Calculated properties

compound, case, method, remark, "log10 of net reaction events per site per second at 150 °C, disregarding competing reactions", "log10 of net reaction events per site per second at 250 °C, disregarding competing reactions", "log10 of net reaction events per site per second at 350 °C, disregarding competing reactions"
a-SiO2 (4.1 OH/nm²), "reaction O-H* + RuCpEt(CO)2 → O-Ru(C5H5)(CO)2* + C2H6 (RuCpEt(CO)2 = dicarbonyl(cyclopentadienyl)(ethyl)ruthenium) at a full inhibitor layer of bis(dimethylamino)dimethylsilane (bound by SiMe2(NMe2)2 + H* → SiC4H12N* + C2H7N; 2.1 per nm²), less one molecule per cell,, 10 Pa gas pressure, 1.45 nm² cell", transition-state theory on HSE06-D3(BJ)//r²SCAN+rVV10, not checked against measurements; one patch of a glass that a learned potential made; the reference layer relaxed to a lower form; the slab has a lower form; with estimated vibrations, -14.3, -11.8, -10.1